Simulation summary

BaMg₆Al₂ [P4/mmm] | r²SCAN | enthalpy of formation -0.1 eV/atom
ZnHg5Se4Te2 [P3m1] | HSE06 | enthalpy of formation -0.3 eV/atom